Simulation summary

Compound; Symmetry; Case; Theory; Remark; Result
orthorhombic Bi2O9SrTa2; Cmc21; P replacing Bi (P(Bi)); r2SCAN with HSE06 band edges; a further charge may be stable; "highest thermodynamically stable charge state 2 e; lowest thermodynamically stable charge state 0.00 e"
Si2CN4; Aea2; Cu on Si's site; r2SCAN with HSE06 band edges; this method missed its lab check; highest thermodynamically stable charge state 2 e